Computed values

[TASK] V_O defect in the interface region of a-Al₂O₃ on a-In₃GaZn₂O₈, 6.8 Å into the amorphous In3GaZn2O8 from interface 1, at a site bonded to 1 Ga + 1 In + 2 Zn (remark: one site in one model; a metastable level in HSE06; the glass itself may hold the carrier; includes a wider rearrangement of the stack; not converged with the cell's size; the same calculation in HSE06 missed its lab check): (+1/0) charge transition level above the a-In₃GaZn₂O₈ VBM = 1.61 eV
[HISS] N-decorated O vacancy near the interface of amorphous HfO₂ on amorphous In₃GaZn₂O₈, 0.0 Å into the amorphous HfO2 from interface 2 (remark: one site in one model; a metastable level in HSE06; the glass itself may hold the carrier; the same calculation in HSE06 missed its lab check): (0/-1) charge transition level above the a-In₃GaZn₂O₈ VBM = 2.35 eV